DFT results

- monoclinic SnHf₂Pb₃O₉ (No. 6): rSCAN hole mass (harmonic mean over directions) 0.761 m_e
- trigonal MoW₃S₇Se (No. 156), -1.5% [1-100] uniaxial strain: PBE+D3(BJ) hole mass (harmonic mean over directions) 0.889 m_e, energy relative to the unstrained cell 3.039 meV/atom, uniaxial stress, positive in tension -3.591 GPa
- CaSrSn2O6 (P4/mmm): r2SCAN (remark: doubtful) hole mass (harmonic mean over directions) 1.033 m_e
- tetragonal HgCs₂F₄ (No. 139), under an applied pressure of 2 GPa: PBEsol hole mass (harmonic mean over directions) 0.815 m_e
- alpha-Ge₃N₄, ε_biax = +1% in the (10-10) plane: r2SCAN (remark: doubtful) hole mass (harmonic mean over directions) 1.406 m_e
- monoclinic AlGaO₃: AM05 hole mass (harmonic mean over directions) 4.164 m_e
- monoclinic Sn₃Cd₃Cu₂O₈ (No. 5): PBEsol hole mass (harmonic mean over directions) 1.156 m_e
- tetragonal SnTi₂PbO₆ (No. 123): r2SCAN+rVV10 hole mass (harmonic mean over directions) 0.417 m_e
- orthorhombic SnZrPb₂O₆ (No. 25): PBE+U hole mass (harmonic mean over directions) 0.688 m_e
- Mg3Se2S (Cmc21), +0.5% biaxial strain in the (010) plane: PBE+D3(BJ) hole mass (harmonic mean over directions) 0.591 m_e
- tetragonal ordered Hf₀.₇₅Zr₀.₂₅O₂ (No. 121), -3% [001] uniaxial strain, lateral dimensions fixed: PBEsol (remark: doubtful) hole mass (harmonic mean over directions) 1.481 m_e
- monoclinic LiNa₅F₆ (No. 12), -1.5% [100] uniaxial strain, lateral dimensions fixed: PBE (remark: doubtful) hole mass (harmonic mean over directions) 2.574 m_e
- GeSi11 (Cm): LDA hole mass (harmonic mean over directions) 0.256 m_e
- orthorhombic TaTiLaO₆ (No. 33), biaxially strained by -2.25% in the (001) plane, cell otherwise fixed: PBE hole mass (harmonic mean over directions) 1.762 m_e, energy relative to the unstrained cell 17.01 meV/atom, mean in-plane stress, positive in tension -9.539 GPa
- Ga2ScBN4 (P3m1): r2SCAN+rVV10 hole mass (harmonic mean over directions) 0.693 m_e
- YLuF6 (P2/m): LAK hole mass (harmonic mean over directions) 2.977 m_e
- trigonal Zn₃CdMg₂Se₆ (No. 156): mBJ hole mass (harmonic mean over directions) 0.626 m_e
- monoclinic Al₂GaInAsP₂Sb (No. 6), shear strain of +1.5% between the [001] and [010] directions: WC (remark: doubtful: the gap is so narrow that the bands may be inverted) hole mass (harmonic mean over directions) 0.154 m_e
- SnSi2C3 (Cm), +0.75% biaxial strain in the (001) plane: PBE hole mass (harmonic mean over directions) 0.443 m_e, energy relative to the unstrained cell 1.888 meV/atom, mean in-plane stress, positive in tension 3.202 GPa
- GaAlN2 (P3m1), -0.75% biaxial strain in the (11-20) plane: LDA hole mass (harmonic mean over directions) 0.732 m_e, energy relative to the unstrained cell 1.553 meV/atom, mean in-plane stress, positive in tension -3.121 GPa
- SnTiO3 (Imma): PBE (remark: doubtful) hole mass (harmonic mean over directions) 0.365 m_e
- monoclinic SnSSe (No. 8), biaxially strained by +2% in the (001) plane, cell otherwise fixed: r2SCAN+D3(BJ) hole mass (harmonic mean over directions) 0.476 m_e, energy relative to the unstrained cell 5.197 meV/atom, mean in-plane stress, positive in tension 1.659 GPa
- orthorhombic Bi₂Se₃ (No. 62), ε_biax = -3% in the (010) plane: PBE+D3(BJ) (remark: doubtful) hole mass (harmonic mean over directions) 0.532 m_e [expt.: unstrained Bi2Se3 (R-3m): hole mass 0.25 m_e (density-of-states, from transport)]
- triclinic H₂TeO₃ (No. 1): r2SCAN+D3(BJ) (remark: doubtful) hole mass (harmonic mean over directions) 3.211 m_e